formula & space group & system & functional & lattice thermal conductivity within one 100 nm grain (a) [W/(m K)] & lattice thermal conductivity within one 100 nm grain (b) [W/(m K)] & lattice thermal conductivity within one 100 nm grain (c) [W/(m K)] \\
\hline
K2NiF4-type Sr2MnO4 & - & for T = 300 K & r2SCAN+U & 7.9 & 7.9 & 4.3 \\
Ba3Al2N4 & C2/c & for T = 300 K & DFT (r2SCAN) & 1.4 & 2.0 & 2.1 \\
Na2ZnO2 & P21/c & for T = 300 K & DFT (r2SCAN) & 2.2 & 2.7 & 2.3 \\
β-GaO(OH) & - & for T = 600 K & DFT (r2SCAN) & 6.4 & 3.7 & 4.0 \\
NaGe2N3 & Cmc21 & for T = 300 K & DFT (r2SCAN) & 10 & 13 & 15 \\
Li4GeO4 & Cmcm & for T = 300 K & DFT (r2SCAN) & 6.8 & 5.9 & 8.3 \\
Sr3WO6 & R-3 & for T = 600 K & DFT (r2SCAN) & 2.2 & 2.2 & 1.9 \\
CsTiF4 & P4/nmm & for T = 300 K & r2SCAN+U & 1.6 & 1.6 & 0.59 \\